First-principles data

crystal, system, theory, remark, result
peroxo species hosting self-trapped holes (charge state +2) in the amorphous phase of InGaZnO4, "within a few Å of a VBM O site, initial bond lengths: O–Ga 1.87 Å, O–Zn 1.94 and 2.07 Å", HSE06, "a learned potential made the glass; not checked against measurements, and a related check on crystals missed; one site in one model", charge-state transition level (0/2+) under the CBM 1.52 eV; charge-state transition level (0/2+) referenced to the VBM 0.96 eV
substitutional N on the O site in amorphous In-Zn-O (In:Zn = 2:1), "original O-site coordination: 1 Zn + 3 In at 2.09, 2.15, 2.17 and 2.21 Å, respectively", r²SCAN, "a learned potential made the glass; not checked against measurements, and a related check on crystals missed; a single hole may be bound too weakly; one site in one model", charge-state transition level (0/+) under the CBM 0.11 eV; charge-state transition level (0/+) referenced to the VBM 0.61 eV
substitutional N on the O site in amorphous In-Ga-O (In:Ga = 1:2), "at an O site with original Ga–O bond lengths of 1.86, 1.87 and 2.06 Å", HSE06, "a learned potential made the glass; not checked against measurements, and a related check on crystals missed; the RPA puts such levels lower in energy; one site in one model", charge-state transition level (-/+) under the CBM 1.09 eV
"oxygen interstitial defect in a-Ga-Zn-O, Ga/Zn = 1/5", "at a site where it relaxes in charge state 0 to a peroxide ion, with O–Zn bonds of 1.93 and 2.08 Å on one O and 1.94 and 1.98 Å on the other", HSE06, "a learned potential made the glass; not checked against measurements, and a related check on crystals missed; a single hole may be bound too weakly; one site in one model; includes a lasting rearrangement of the glass; a lower form of another sort isn't counted", charge-state transition level (2-/-) under the CBM 1.89 eV; charge-state transition level (2-/-) referenced to the VBM 0.62 eV
substitutional P on the B site (P_B) in freestanding monolayer h-BN, -, dielectric-dependent range-separated hybrid r2SCAN, the conduction band edge is a weakly bound state; such values missed their lab check, charge-state transition level (0/+) under the CBM 5.89 eV
"O-O dimer formed by self-trapped holes (peroxide, defect charge +2) in an amorphous oxide with cation ratio In:Ga:Zn = 1:1:2", "in the few-Å vicinity of a VBM O atom, initially threefold coordinated by Zn (1.88, 1.90, 1.91 Å)", r²SCAN, "a learned potential made the glass; not checked against measurements, and a related check on crystals missed; a single hole may be bound too weakly; one site in one model; includes a lasting rearrangement of the glass; the holes would rather be in the valence band", charge-state transition level (+/2+) under the CBM 1.76 eV; charge-state transition level (+/2+) referenced to the VBM -0.41 eV
F on O's site in amorphous In-Ga-Zn oxide (In:Ga:Zn = 1:2:1), "at an O site originally bonded to Zn at 1.87 Å, Zn at 1.91 Å, In at 1.99 Å", DD-PBE0, "a learned potential made the glass; not checked against measurements; one site in one model; the ion has left its site, so it's more like an interstitial near a neutral vacancy; includes a lasting rearrangement of the glass", charge-state transition level (-/+) under the CBM 0.25 eV
"hydrogen interstitial defect in a-In-Zn-O, In/Zn = 1/5", site-averaged, HSE06, "a learned potential made the glass; not checked against measurements; the RPA puts such levels lower in energy; some of its traps are shallow in r2SCAN, and may ionise in a larger cell", "charge-state transition level (-/+) under the CBM -0.85 eV; CTL (+1/-1) depth from the CBM, including any downhill hop at each charge -0.84 eV"
"oxygen interstitial defect in a-In-Ga-O, In/Ga = 1/1", "site geometry at q = 0: peroxide, O(1)–Ga 2.00 Å, O(1)–In 2.16 Å, O(2)–In 2.22, 2.34, 2.53 Å", HISS, "a learned potential made the glass; not checked against measurements, and a related check on crystals missed; a single hole may be bound too weakly; one site in one model", charge-state transition level (-/0) under the CBM 1.13 eV; charge-state transition level (2-/-) under the CBM 1.84 eV; charge-state transition level (-/0) referenced to the VBM 2.59 eV; charge-state transition level (2-/-) referenced to the VBM 1.88 eV
oxygen vacancy in amorphous Ga–Zn–O (Ga:Zn = 1:1), "number of atoms: 162, sample index: 7", HISS, a learned potential made the glass; not checked against measurements, "trap depth below E_C of the (+2/0) level, with the energetically preferred site taken for each charge 0.39 eV"
"oxygen interstitial defect in a-In-Zn-O, In/Zn = 1/3", "at a site where it rests at charge 0 as a peroxide ion, with O bonded to Zn at 2.07 Å, In at 2.28 Å, In at 2.41 Å, and O bonded to Zn at 2.05 Å, Zn at 2.10 Å, In at 2.22 Å", HSE06, "a learned potential made the glass; not checked against measurements, and a related check on crystals missed; a single hole may be bound too weakly; one site in one model; includes a lasting rearrangement of the glass", charge-state transition level (-/0) under the CBM 0.59 eV; charge-state transition level (-/0) referenced to the VBM 1.39 eV
an O vacancy in amorphous In-Ga-Zn oxide (In:Ga:Zn = 10:1:1), 177-atom sample no. 5, DD-PBE0, a learned potential made the glass; not checked against measurements, "trap depth below E_C of the (+2/0) level, with the energetically preferred site taken for each charge -0.10 eV"